First-principles data

DFT (r2SCAN) run on La5CS4 (I4/m) finished: formation enthalpy = -2.00 eV per atom
r2SCAN+rVV10 run on Ba6N3ClF2 (P-3m1, #164) finished: formation enthalpy = -1.90 eV per atom
r2SCAN+rVV10 run on MnSbSe2I (C2/m, #12) finished: formation enthalpy = -0.59 eV per atom
DFT (r2SCAN) run on LaNi2Al (R-3m) finished: formation enthalpy = -0.50 eV per atom
DFT (r2SCAN) run on Ca2MgAu (P4/mmm, #123) finished: formation enthalpy = -0.45 eV per atom
DFT (r2SCAN) run on Ba2ScGeO6 (Fm-3m, #225) finished: formation enthalpy = -2.78 eV per atom
DFT (r2SCAN) run on ScFe4Al8 (I4/mmm, #139) finished: formation enthalpy = -0.37 eV per atom
DFT (r2SCAN) run on RbNaPuF6 (P-31c, #163) finished: formation enthalpy = -3.49 eV per atom
DFT (r2SCAN) run on Hf2NbB2 (P4/mbm, #127) finished: formation enthalpy = -0.57 eV per atom
DFT (r2SCAN) run on ordered Nb7W0.5Mo0.5 (Cmmm, #65) finished: formation enthalpy = -0.02 eV per atom
DFT (r2SCAN) run on Ag2CuBrCl3 (R-3m) finished: formation enthalpy = -0.59 eV per atom
r2SCAN+rVV10 run on BaYCuTe3 (P21/m) finished: formation enthalpy = -1.45 eV per atom
r2SCAN+rVV10 run on C11H6AgNO4 (P-1, #2) finished: formation enthalpy = -0.30 eV per atom
r2SCAN+rVV10 run on ordered NaI0.2Br0.8 (I4/mmm, #139) finished: formation enthalpy = -1.72 eV per atom
r2SCAN+rVV10 run on C15H15BrO3 (P21, #4) finished: formation enthalpy = -0.17 eV per atom
r2SCAN+rVV10 run on In10RhS10 (Pbam) finished: formation enthalpy = -0.64 eV per atom
DFT (r2SCAN) run on Ti2MoAl2 (C2/m) finished: formation enthalpy = -0.33 eV per atom
DFT (r2SCAN) run on Dy2CoGe2 (C2/m) finished: formation enthalpy = -0.78 eV per atom
DFT (r2SCAN) run on NiGe4 (I4/mmm, #139) finished: formation enthalpy = 0.09 eV per atom
r2SCAN+rVV10 run on NaCa2PaSe4 (P2/m, #10) finished: formation enthalpy = -1.89 eV per atom
DFT (r2SCAN) run on ordered CsBa0.5Sr0.5F3 (P21/c, #14) finished: formation enthalpy = -3.63 eV per atom
r2SCAN+rVV10 run on Au2(Se6)(AsF6)2 (P-1, #2) finished: formation enthalpy = -1.50 eV per atom
DFT (r2SCAN) run on MgZrNi4 (F-43m, #216) finished: formation enthalpy = -0.38 eV per atom
DFT (r2SCAN) run on LaPt9In2 (R-3m) finished: formation enthalpy = -0.57 eV per atom